Computed values

1. Ti$_2$Os$_4$GaAs [P4/mmm, tetragonal]: r²SCAN bulk modulus B 267 GPa
2. SrCoRhSi$_2$ [I$\bar{4}$m2, tetragonal]: r²SCAN bulk modulus B 84 GPa
3. Rb3VO(CO3)(O2)2 [Cm]: r²SCAN+rVV10 bulk modulus B 33 GPa
4. CeHfCo$_6$B$_4$ [P6/mmm, hexagonal], non-spin-polarized: r²SCAN bulk modulus B 232 GPa
5. cubic BZO [Pm$\bar{3}$m, cubic]: r²SCAN bulk modulus B 163 GPa
6. Mg$_2$HgSb$_2$ [P3m1, trigonal]: r²SCAN+rVV10 bulk modulus B 47 GPa
7. NaAgBr2 [R-3m]: r²SCAN bulk modulus B 31 GPa
8. LiBe$_6$ [P$\bar{6}$m2, hexagonal]: r²SCAN bulk modulus B 99 GPa
9. SrTi(BO$_3$)$_2$ [R$\bar{3}$, rhombohedral]: r²SCAN bulk modulus B 119 GPa
10. YScSeS [P3m1]: GGA-PBE bulk modulus B 85 GPa
11. Na$_2$P$_3$ [C2/m, monoclinic]: r²SCAN+rVV10 bulk modulus B 23 GPa
12. Th$_2$Ir$_2$In [P4/mbm, tetragonal]: r²SCAN bulk modulus B 132 GPa
13. Ta2VPN [Cmcm]: r²SCAN bulk modulus B 241 GPa
14. Gd$_2$MgSiO$_6$ [P2$_1$/c, monoclinic]: r²SCAN bulk modulus B 183 GPa
15. Ti$_3$Mo$_3$Ge$_2$C [P$\bar{6}$2m, hexagonal]: r²SCAN bulk modulus B 197 GPa
16. L10 CoPt [P4/mmm]: r²SCAN bulk modulus B 230 GPa